| compound | space group | method | remark | E$_{form}$ [eV atom⁻¹] |
|---|---|---|---|---|
| MgLa2 | Cmcm | GGA-PBEsol | - | -0.04 |
| Ni7In3 | C2/m | PET-OMat-S (machine-learned potential) | - | -0.05 |
| In3Se | R-3m | HSE | doubtful: it includes the strain energy of another functional's geometry | -0.22 |
| orthorhombic HfTi$_3$Ni$_2$Si$_4$ | Amm2, no. 38 | r²SCAN | - | -0.77 |
| orthorhombic Zr$_6$BiSb$_2$O$_6$ | Fmmm, no. 69 | MACE-MPA-0 (machine-learned potential) | - | -2.23 |
| V2MoMn | Pmma | HSE | - | 0.20 |
| tetragonal Ca$_2$AgInSe$_4$ | I-42m, no. 121 | PET-MAD-S 1.6 (machine-learned potential) | - | -1.24 |
| monoclinic LaLu$_3$Te$_2$SeS | Pm, no. 6 | DFT-LDA | doubtful: it includes the strain energy of another functional's geometry | -1.60 |